Calculated properties

- TaW2AlC2 (P63/mmc): DFT (r2SCAN) electronic DOS in a window of about ±0.4 eV centered on the Fermi energy 0.490 states/eV per atom
- SnZrSSe₃ (P2₁/m, No. 11): PET-OMAD-S+D3(BJ) (machine-learned potential) G_Hill 25.44 GPa, isotropic Young's modulus in the Voigt–Reuss–Hill (VRH) scheme 63.85 GPa, Voigt-Reuss-Hill Poisson ratio ν_VRH 0.255
- CuSi (P6₃/mmc, No. 194): OFR2 average v_F 7.880 10⁵ m/s, energy difference ΔE with respect to the Immm phase 350.4 meV/atom
- CoCuAuNi2 (P4mm), +0.8% biaxial strain in the (001) plane: DFT (r2SCAN) electronic DOS in a window of about ±0.2 eV centered on the Fermi energy 0.851 states/eV per atom, spin polarization ratio near the Fermi energy -63.33 %, largest local magnetic moment (spin contribution) 2.072 μ_B, energy relative to the unstrained structure 0.293 meV/atom, average in-plane normal stress (+ tensile, − compressive) 0.582 GPa
- GaBPAs (R3m): RPA@r2SCAN formation energy -0.1 eV atom⁻¹
- Ga₃AlSe₃S (P3m1, No. 156): TPSSh calculated minimum vertical band gap 2.046 eV, median optical excitation energy 5.868 eV
- Zn₂V₃MnO₈ (R3̄m, No. 166), (0001) biaxial strain, ε = -1.5%: BEEF-vdW net spin moment 0.7 μ_B/atom
- tetragonal CHN: r2SCAN+rVV10 (remark: doubtful) hole effective mass m_h* harmonically averaged over directions 2.525 m_e
- HfSnTe4 (P-3m1), at 4 GPa: r2SCAN+D3(BJ) volume 28 Å³/atom
- ZnHgSSe (P3m1), -3% biaxial strain in the (10-10) plane: vdW-DF-C09 (remark: without LO-TO splitting) top zone-centre optical mode 327 cm⁻¹
- V₄Fe₂NiPtSn₄ (I4̄, No. 82): DFT (PBEsol) (remark: doubtful) average electron effective mass 0.46 m_e
- InGaAlTe3 (Cm), +0.8% biaxial strain in the (001) plane: PET-MAD-S 1.6+D3(BJ) (machine-learned potential) volume 33 Å³/atom
- CaPt₃CuB (P6/mmm, No. 191): OFR2 electronic DOS in a window of about ±0.4 eV centered on the Fermi energy 0.265 states/eV per atom
- Hf₄CN₃ (C2/c, No. 15), +3% [010]/[100] shear strain: DFT (r2SCAN) electronic DOS in a window of about ±0.4 eV centered on the Fermi energy 0.253 states/eV per atom, energy relative to the unstrained structure 5.935 meV/atom, shear stress 5.374 GPa
- MgTaAu6 (P4/mmm): DFT (PBEsol) electronic DOS in a window of about ±0.2 eV centered on the Fermi energy 0.630 states/eV per atom
- Ta₃W₂Mo₃ (Pmmm, No. 47), (001) biaxial strain, ε = -1%: EAM (force field) energy relative to the unstrained structure 3.894 meV/atom, average in-plane normal stress (+ tensile, − compressive) -3.796 GPa
- Ti₂Co₃Ni₂Al₃ (P4mm, No. 99): DFT (PBEsol) volume 12 Å³/atom
- Mg₃Sn₃Se₂Te₄ (C2/m, No. 12), +2% uniaxial deformation along [001]: SOGGA11 volume 27 Å³/atom
- YNi₂C₂ (Fddd, No. 70): DFT (r2SCAN) calculated density 6.702 g/cm³, avg. NN distance r_NN 2.034 angstrom, cell length a 6.001 angstrom, length of lattice vector b 8.679 angstrom, cell parameter along the c axis 8.766 angstrom, average C-site bond length (4 nearest neighbors) 1.956 angstrom
- Ni₂CoGaO₆ (R3, No. 146), (0001) biaxial strain, ε = +1%: DFT (r2SCAN) out-of-plane strain normal to (0001) -0.910 %
- Cu2CdHfSe4 (Aem2): DFT (r2SCAN) calculated density 6.228 g/cm³, avg. NN distance r_NN 2.440 angstrom, cell length a 8.112 angstrom, length of lattice vector b 8.329 angstrom, cell parameter along the c axis 11.58 angstrom
- Ag2SnS2Te (Cmc21): DFT (LDA) (remark: doubtful: it includes the strain energy of another functional's geometry) formation energy -0.2 eV atom⁻¹
- NpCo₂ (Fd3̄m, No. 227), (001) biaxial strain, ε = +2.25%: PBEsol+SOC net spin moment 0.0 μ_B/atom
- CS₂ (carbon disulfide) (Cmce, No. 64): HSE06+D3 volume 30 Å³/atom
- Ba₂FeO₅ (I4mm, No. 107), magnetic moments in a 120° spiral: DFT (PBEsol) (remark: doubtful: the average over energy may be far from the value at the Fermi level itself, and can even change the other way) electronic DOS in a window of about ±0.4 eV centered on the Fermi energy 0.450 states/eV per atom
- MnFe₆Ge₆ (P6/mmm, No. 191), -1% uniaxial deformation along [112̄0]: DFT (PBEsol) volume 13 Å³/atom
- PdNi₅ (C2/m, No. 12), in the ferromagnetic phase: DFT (r2SCAN) (remark: doubtful: it includes the strain energy of another functional's geometry) formation energy 0.0 eV atom⁻¹
- Sc₈SnPb₃N₂ (Amm2, No. 38): DFT (LDA) electronic DOS in a window of about ±0.4 eV centered on the Fermi energy 0.632 states/eV per atom
- Cd₂ZnC₁₀N₄O₈H₁₄Cl₄ (P1̄, No. 2): DFT (LDA) calculated minimum vertical band gap 2.416 eV
- C₂₄H₂₂N₂O₄ (P1̄, No. 2): r2SCAN+D3(BJ) (remark: doubtful: two programs disagree under rVV10) average electron effective mass 2.34 m_e
- PtCoGeSi (P4mm, No. 99): DFT (r2SCAN) C13 154.2 GPa, C33 314.2 GPa, C44 90.98 GPa, Voigt-Reuss-Hill Poisson ratio ν_VRH 0.364
- RbTlCu₂H₄ (F4̄3m, No. 216): DFT (PBEsol) (remark: doubtful) hole effective mass m_h* harmonically averaged over directions 0.385 m_e